DFT results

Compound	System	Functional	Remark	E_ads of the reactant prior to reaction (more negative = stronger binding) [eV]
fluorinated β-Ga2O3(010) with 11.6 F/nm²	ligand transfer F* + BCl3 → Cl* + BFCl2, which hands Cl to a top Ga atom (originally bonded to 3 F and 2 O; already with 2 Cl in place of as many F), surface area of 1.37 nm² per cell	HSE06-D3(BJ)//r²SCAN+rVV10	not checked against measurements; the surface is metastable, as it has a lower form	-1.09